Compound & Space group & Functional & Remark & Result \\
\hline
BaSiF₆ & R3̄, #148 & r²SCAN+D3(BJ)-ATM & doubtful & hole effective mass m_h* harmonically averaged over directions 2.967 m₀ \\
LuHBr₂ & P6₃/mmc, #194 & LDA+U & - & hole effective mass m_h* harmonically averaged over directions 0.937 m₀ \\
PtZr₂HfS₈ & C2/m, #12 & MVS & - & hole effective mass m_h* harmonically averaged over directions 0.597 m₀ \\
CaSrNH & R3m, #160 & DFT (PBEsol) & doubtful & hole effective mass m_h* harmonically averaged over directions 3.344 m₀ \\
Al₄Sr₂BaO₉ & R3̄m, #166 & HLE17 & doubtful & hole effective mass m_h* harmonically averaged over directions 1.485 m₀ \\
BeGeN₂ & I4̄2d, #122 & optPBE-vdW & - & hole effective mass m_h* harmonically averaged over directions 0.527 m₀ \\
AlSc₂N₃ & C2/m, #12 & DFT (PBEsol) & doubtful: the gap is so narrow that the bands may be inverted & hole effective mass m_h* harmonically averaged over directions 0.409 m₀ \\
Sr2NaO2Br & R-3m & r²SCAN+D4 & doubtful & hole effective mass m_h* harmonically averaged over directions 4.611 m₀ \\
AlSiO₃ & P3̄1m, #162 & MS-PBEl & - & hole effective mass m_h* harmonically averaged over directions 0.852 m₀ \\
InAl4As2Sb3 & Cm & DFT (PBEsol) & doubtful & hole effective mass m_h* harmonically averaged over directions 0.159 m₀ \\
LiH₂I & Pmmn, #59 & DFT (r2SCAN) & doubtful & hole effective mass m_h* harmonically averaged over directions 0.757 m₀ \\
HgZn3SeTe3 & Amm2 & DFT (r2SCAN) & - & hole effective mass m_h* harmonically averaged over directions 0.171 m₀ \\
ordered BeZn₁.₅Cd₀.₅SeTe₂ & C2, #5 & DFT (PBEsol) & - & hole effective mass m_h* harmonically averaged over directions 0.230 m₀; G_VRH 25.80 GPa; VRH Young's modulus 67.04 GPa; VRH Poisson's ratio 0.299; longitudinal wave velocity of the polycrystalline aggregate 4.035 km/s \\
RbKBaSrCl6 & R3 & DFT (r2SCAN) & doubtful & hole effective mass m_h* harmonically averaged over directions 6.038 m₀ \\
ordered MgBe₂Se₀.₅S₂.₅ & P1, #1 & DFT (r2SCAN) & - & hole effective mass m_h* harmonically averaged over directions 0.613 m₀; highest zone-center phonon frequency of the computed cell 559.8 cm⁻¹; energy of mixing ΔE_mix (reference states: MgBe₂Se₃ and MgBe₂S₃, both in space group Cc) 3.578 meV per atom \\
HgMg₆S₆Se & R3m, #160 & DFT (LDA) & - & hole effective mass m_h* harmonically averaged over directions 0.416 m₀ \\
LaKSSe & R3m, #160 & EV93 & - & hole effective mass m_h* harmonically averaged over directions 0.941 m₀ \\
ScAuS2 & R3m & mBJ & - & hole effective mass m_h* harmonically averaged over directions 0.607 m₀ \\
BiSrKBr₆ & P312, #149 & DFT (r2SCAN) & doubtful & hole effective mass m_h* harmonically averaged over directions 4.006 m₀ \\
LuGa4AlP6 & P3m1 & r²SCAN+SOC & - & hole effective mass m_h* harmonically averaged over directions 0.369 m₀ \\
Sr2PtTeO6 & C2/m & DFT (PBEsol) & doubtful: two programs disagree under PBEsol & hole effective mass m_h* harmonically averaged over directions 3.057 m₀ \\
ordered Cd₀.₈Hg₀.₂S₀.₈Te₀.₂ & I4̄m2, #119 & DFT (PBEsol) & doubtful: the gap is so narrow that the bands may be inverted & hole effective mass m_h* harmonically averaged over directions 0.127 m₀ \\
VZrI₆ & P3̄1m, #162 & mBEEF & not the ground state & hole effective mass m_h* harmonically averaged over directions 1.668 m₀; maximum site-projected spin moment 2.570 μ_B \\
SnAgCsCl₆ & P312, #149 & AM05 & doubtful & hole effective mass m_h* harmonically averaged over directions 5.538 m₀ \\
IrAgS₂ & R3̄m, #166 & DFT (r2SCAN) & - & hole effective mass m_h* harmonically averaged over directions 0.667 m₀ \\
In₂C₃N₆ & R32, #155 & SCAN+rVV10 & - & hole effective mass m_h* harmonically averaged over directions 1.626 m₀ \\
Ca4N2HI & R-3m & r²SCAN+SOC & - & hole effective mass m_h* harmonically averaged over directions 0.516 m₀ \\
HgAgCuGeS₃Te & P1, #1 & HSE12s & doubtful & hole effective mass m_h* harmonically averaged over directions 0.706 m₀ \\
CdRbClBr₂ & P2₁/m, #11 & TASK & doubtful & hole effective mass m_h* harmonically averaged over directions 4.175 m₀ \\
KCsTeBr₄I₂ & I4̄m2, #119 & hybrid DFT (HSE06) & - & hole effective mass m_h* harmonically averaged over directions 1.051 m₀; highest zone-center phonon frequency of the computed cell 187.2 cm⁻¹ \\
Al4BN5 & R3m & DFT (r2SCAN) & - & hole effective mass m_h* harmonically averaged over directions 0.729 m₀ \\
ordered Mg₀.₂₅Zn₀.₂₅Hg₀.₅S & Cm, #8 & DFT (PBEsol) & - & hole effective mass m_h* harmonically averaged over directions 0.222 m₀ \\